{"formula": "O vacancy decorated with 2 H atoms near the amorphous Al2O3/amorphous InGaZnO4 interface", "case": "2.0 Å into the amorphous Al2O3 from interface 1", "xc": "HSE06", "remark": "one site in one model; a lower structure may be missing; the passivant doesn't stay bonded at the defect; includes a wider rearrangement of the stack; an unsure charge correction; its depth differs with its charge; not checked against measurements", "binding energy (positive if bound) relative to 2 separate atoms of interstitial H 5.2 Å into the amorphous Al2O3, Fermi level at the VBM of amorphous InGaZnO4 [eV]": -0.01, "H binding energy, positive when bound, referenced to 2 separate H_i 5.2 Å into a-Al2O3, E_F at mid-gap of a-InGaZnO4 [eV]": -0.01, "dissociation energy into 2 separate interstitial H atoms 5.2 Å into amorphous Al2O3 (positive if bound), Fermi level at the conduction band minimum of amorphous InGaZnO4 [eV]": -0.01}